Calculated properties

low-density amorphous structure of InGaZnO4 at 5.53 grams per cubic centimetre, metal with a share of the trapped electrons at interstitial H (charge -1; with two electrons trapped on metals); LAK ΔSCF on r2SCAN geometries (remark: not checked against measurements; a learned potential made the glass; without the cell's charged background, about 0.2 eV higher per unit of positive charge; most sites may ionize in a larger cell; some sites include a lasting rearrangement of the glass; most sites are probably less stable than at charge +1); core-level Zn 2p binding-energy shift (relative to its element's mean in the defect-free film, mean over 8 sites where that is Zn) -0.27 eV; core-level Zn 2p binding-energy shift (relative to its element's mean in the defect-free film, lowest of 8 sites where that is Zn) -0.62 eV; core-level Zn 2p binding-energy shift (relative to its element's mean in the defect-free film, highest of 8 sites where that is Zn) -0.03 eV
a-InGaZnO (In:Ga:Zn = 5:1:6), Zn atom (neighbours O at 1.92, 1.97, 2.10 and 2.35 Å; H at 1.64 Å; nearest metal Zn at 2.78 Å; 1.64 Å from the defect) at an O vacancy holding two H (charge 0; as two H on metals; the missing O was bonded to 1 In and 3 Zn; nearest metals Zn at 1.9 Å, Zn at 1.9 Å, In at 2.1 Å, Zn at 2.2 Å and In at 3.6 Å); r2SCAN ΔSCF (remark: not checked against measurements; a learned potential made the glass); core-level Zn 2p binding-energy shift (relative to its element's mean in the defect-free film) -0.03 eV
a-InGaZnO (In:Ga:Zn = 4:2:3), Zn atom (neighbours O at 1.99, 2.00 and 2.02 Å; H at 1.57 Å; nearest metal In at 3.06 Å; 1.57 Å from the defect) at interstitial H (charge -1; as H on metal; nearest metals Zn at 1.6 Å, In at 2.1 Å, In at 2.9 Å, In at 3.0 Å and In at 3.1 Å); LAK ΔSCF on r2SCAN geometries (remark: not checked against measurements; a learned potential made the glass; usually not the lowest form at this charge; without the cell's charged background, about 0.2 eV higher per unit of positive charge); core-level Zn 2p binding-energy shift (relative to its element's mean in the defect-free film) 0.10 eV
a-InGaZnO (In:Ga:Zn = 1:1:2), Zn atom (with a share of the trapped electrons; neighbours O at 2.00, 2.18 and 2.19 Å; nearest metal In at 2.56 Å; 1.62 Å from the defect) at an O vacancy holding one H (charge -1; as H on metal; the missing O was bonded to 1 In and 2 Zn; nearest metals Zn at 1.6 Å, Zn at 1.9 Å, In at 2.0 Å, Zn at 3.0 Å and Zn at 3.1 Å); r2SCAN ΔSCF (remark: not checked against measurements; a learned potential made the glass; it may ionize in a larger cell; metals trap two of the electrons, and in HSE06 such forms are almost never as stable as charge +1; without the cell's charged background, about 0.2 eV higher per unit of positive charge); core-level Zn 2p binding-energy shift (relative to its element's mean in the defect-free film) 0.00 eV
a-InGaZnO (In:Ga:Zn = 4:1:1), Zn atom (neighbours O at 1.87, 1.90, 2.00 and 2.11 Å; nearest metal In at 2.90 Å), defect-free, quenched sample 1; r2SCAN ΔSCF (remark: not checked against measurements; a learned potential made the glass); core-level Zn 2p binding-energy shift (relative to its element's mean in the defect-free film) 0.10 eV
bilayer of a-HfO2 on top of a-In3GaZn2O8, Zn atom (bonded to 3 O at 1.98 to 2.13 Å and 1 Ga at 2.48 Å; 3.0 Å from the defect's centre; 1.3 Å into the amorphous In3GaZn2O8 from the interface) at an O vacancy with added H (charge +1; 0.4 Å into the amorphous HfO2 from the interface) in a stack; PBEsol ΔSCF on HSE06 geometries (remark: atoms' shifts narrowly missed their lab check; one small model of the interface; atoms move off their sites; the passivant doesn't stay bonded at the defect); core-level Zn 2p binding-energy shift (relative to the mean line inside the amorphous In3GaZn2O8 without the defect) 0.19 eV; initial-state part of the Zn 2p shift (relative to the mean line inside the amorphous In3GaZn2O8 without the defect) 0.70 eV; final-state (screening) part of the Zn 2p shift (relative to the mean line inside the amorphous In3GaZn2O8 without the defect) -0.51 eV
amorphous In-Zn mixed oxide with a molar In-to-Zn ratio of 1:3, Zn atom (neighbours O at 1.94, 1.96 and 1.97 Å; H at 1.74 Å; nearest metal Zn at 3.03 Å; 1.74 Å from the defect) at an O vacancy holding one H (charge +1; as H on metal; the missing O was bonded to 1 In and 3 Zn; nearest metals Zn at 1.9 Å, In at 2.1 Å, Zn at 2.3 Å, Zn at 2.8 Å and Zn at 3.2 Å); r2SCAN ΔSCF (remark: not checked against measurements; a learned potential made the glass; without the cell's charged background, about 0.2 eV higher per unit of positive charge); core-level Zn 2p binding-energy shift (relative to its element's mean in the defect-free film) 0.45 eV
bilayer of a-HfO2 on top of a-InGaZn4O7, Zn atom (bonded to 4 O at 1.97 to 2.01 Å; 0.3 Å into the amorphous HfO2 from the interface) in a stack; r2SCAN ΔSCF on HSE06 geometries (remark: atoms' shifts narrowly missed their lab check; one small model of the interface; includes this model's interface dipole); core-level Zn 2p binding-energy shift (relative to the mean line inside the amorphous InGaZn4O7) -0.20 eV
amorphous Ga-Zn mixed oxide with a molar Ga-to-Zn ratio of 2:1, random atom, defect-free; LAK ΔSCF on r2SCAN geometries (remark: not checked against measurements; a learned potential made the glass); core-level Zn 2p binding-energy shift (relative to its element's mean in the defect-free film, highest of 4 sites) 0.10 eV; scatter (1σ) of the core-level Zn 2p binding-energy shift (over 4 sites) 0.12 eV
wurtzite ZnO (space group No. 186), H(i)–V(Zn) center, charge -1, atom: Zn with 4 O at 1.90 to 2.04 Å, 3.1 Å from the defect; PBEsol ΔSCF on r2SCAN geometries (remark: such values missed their lab check, which had only other elements); core-level Zn 2p binding-energy shift (relative to the perfect crystal) -0.62 eV
amorphous Ga-Zn oxide (Ga:Zn = 1:5), Zn atom (with a share of the trapped electrons; neighbours O at 1.92 and 2.00 Å; nearest metal Ga at 2.34 Å; 4.21 Å from the defect) at an O vacancy holding one H (charge -1; as H on metal; the missing O was bonded to 2 Ga and 1 Zn; nearest metals Ga at 1.7 Å, Zn at 1.8 Å, Ga at 2.5 Å, Zn at 3.1 Å and Zn at 3.3 Å); r2SCAN ΔSCF (remark: not checked against measurements; a learned potential made the glass; metals trap two of the electrons, and in HSE06 such forms are almost never as stable as charge +1; without the cell's charged background, about 0.2 eV higher per unit of positive charge); core-level Zn 2p binding-energy shift (relative to its element's mean in the defect-free film) 0.61 eV
wurtzite GaN, Zn(Ga)–O(N) center, charge 0, atom: Zn with 3 N at 1.98 Å and 1 O at 2.19 Å, part of the defect; PBEsol ΔSCF on r2SCAN geometries (remark: such values missed their lab check, which had only other elements); core-level Zn 2p binding-energy shift (relative to Zn on Ga's site at charge -1) 0.85 eV
amorphous In-Zn mixed oxide with a molar In-to-Zn ratio of 2:1, Zn atom (neighbours O at 1.91, 1.96, 2.04 and 2.06 Å; nearest metal In at 3.02 Å; 2.45 Å from the defect) at interstitial H (charge +1; as a hydroxyl; nearest metals Zn at 2.4 Å, Zn at 2.5 Å, In at 2.6 Å, In at 2.7 Å and In at 2.9 Å); r2SCAN ΔSCF (remark: not checked against measurements; a learned potential made the glass; without the cell's charged background, about 0.2 eV higher per unit of positive charge); core-level Zn 2p binding-energy shift (relative to its element's mean in the defect-free film) 0.44 eV
a-InGaZnO (In:Ga:Zn = 1:3:6), Zn atom (with a share of the trapped electrons; neighbours O at 1.94, 2.02 and 2.49 Å; nearest metal Zn at 2.49 Å; 4.71 Å from the defect) at an O vacancy holding one H (charge -1; as H on metal; the missing O was bonded to 1 In and 2 Zn; nearest metals Zn at 1.8 Å, In at 2.1 Å, Zn at 2.8 Å, Zn at 2.8 Å and Zn at 3.0 Å); LAK ΔSCF on r2SCAN geometries (remark: not checked against measurements; a learned potential made the glass; it may ionize in a larger cell; metals trap two of the electrons, and in HSE06 such forms are almost never as stable as charge +1; without the cell's charged background, about 0.2 eV higher per unit of positive charge); core-level Zn 2p binding-energy shift (relative to its element's mean in the defect-free film) -0.36 eV
a-InGaZnO (In:Ga:Zn = 2:1:1), Zn atom (neighbours O at 1.95, 2.00 and 2.01 Å; H at 1.65 Å; nearest metal Zn at 3.02 Å; 1.65 Å from the defect) at an O vacancy holding one H (charge -1; as H on metal; the missing O was bonded to 1 In, 1 Ga and 2 Zn; nearest metals In at 1.8 Å, Zn at 2.0 Å, Zn at 2.3 Å, Ga at 2.7 Å and Ga at 3.5 Å); r2SCAN ΔSCF (remark: not checked against measurements; a learned potential made the glass; it may ionize in a larger cell; metals trap two of the electrons, and in HSE06 such forms are almost never as stable as charge +1; without the cell's charged background, about 0.2 eV higher per unit of positive charge); core-level Zn 2p binding-energy shift (relative to its element's mean in the defect-free film) 0.27 eV
amorphous Ga-Zn mixed oxide with a molar Ga-to-Zn ratio of 1:2, Zn atom (with a share of the trapped electrons; neighbours O at 1.94 and 2.09 Å; nearest metal Zn at 2.36 Å; 2.7 Å from the defect) at interstitial H (charge -1; as a hydroxyl; nearest metals Zn at 2.4 Å, Ga at 2.4 Å, Zn at 2.4 Å, Zn at 2.7 Å and Zn at 2.7 Å); LAK ΔSCF on r2SCAN geometries (remark: not checked against measurements; a learned potential made the glass; metals trap two of the electrons, and in HSE06 such forms are almost never as stable as charge +1; without the cell's charged background, about 0.2 eV higher per unit of positive charge); core-level Zn 2p binding-energy shift (relative to its element's mean in the defect-free film) 0.20 eV